Computed values

When a Si dangling bond (backed by three O) near the interface of SiO2 on Si0.75Ge0.25(001) strained to Si (3.6 Å into the amorphous SiO2 from interface 2, total charge 0, reaction: Si-H + HF → Si-F + H2) is calculated with HSE06 (remark: one path at one site in one model; not checked against measurements), the energy barrier from the initial state to the transition state is 1.74 eV.
We ran HSE06 on regular O site near the interface between amorphous InGaZnO$_4$ and amorphous SiO$_2$ on top of it (5.6 Å into the amorphous SiO2 from interface 2, total charge +1, reaction: among the atoms of O-H, a step that breaks O-H and forms O-H) (remark: one path at one site in one model; a more direct path may be much lower; not checked against measurements) and found that its energy barrier from the initial state to the transition state is 0.51 eV and its reverse reaction barrier is 0.03 eV.